Calculated properties

formula	case	method	remark	thermochemical threshold energy at 0 K [eV]
dissociative attachment of a free electron to CHClBr (gas phase, products CClBr⁻ and H)	-	B2GP-PLYP-D3(BJ)//ωB97X-D3(BJ)	not checked against measurements	1.92
gas-phase dissociative ionization e⁻ + SiH3(CH2SiMe3) → SiH2(CH2SiMe3)⁺ (rearranged) + H + 2 e⁻	-	PBE0-D3(BJ)//ωB97X-D3(BJ)	not checked against measurements	9.82
gas-phase dissociative electron attachment e⁻ + SnCl3(OSiMe3) → SnCl2(OSiMe3) + Cl⁻	-	B2GP-PLYP-D3(BJ)//ωB97X-D3(BJ)	not checked against measurements	0.07
gas-phase dissociative electron attachment e⁻ + AlCl2(dmp) → AlCl2⁻ + dmp	dmp: 3-dimethylaminopropyl	ωB97M-V//ωB97X-D3(BJ)	not checked against measurements	2.43
the gas-phase dissociative electron attachment e⁻ + PF5 → PF4⁻ + F	-	ωB97M-V//ωB97X-D3(BJ)	not checked against measurements	2.44
the gas-phase dissociative electron attachment e⁻ + BCl(OiPr) → B(OiPr) + Cl⁻	-	ωB97M-V//ωB97X-D3(BJ)	not checked against measurements	-0.55
Br⁺ fragment ion production via e⁻ + SnBr4 → SnBr3 + Br⁺ + 2e⁻ in the gas phase	-	CCSD(T)//ωB97X-D3(BJ)	not checked against measurements	14.64
gas-phase dissociative ionization e⁻ + SiCl4(PMe3) → SiCl3(PMe3) + Cl⁺ + 2 e⁻	-	B2GP-PLYP-D3(BJ)//ωB97X-D3(BJ)	not checked against measurements	17.02